Simulation summary

compound	space group	functional	enthalpy of formation [eV per atom]
YOBr	C2/m	DFT (r2SCAN)	-3.17
GeAs	C2/c	DFT (r2SCAN)	-0.05
WRe3ON7H4	Pm	r2SCAN+rVV10	-0.51
NaMgAlH6	P-31c	DFT (r2SCAN)	-0.23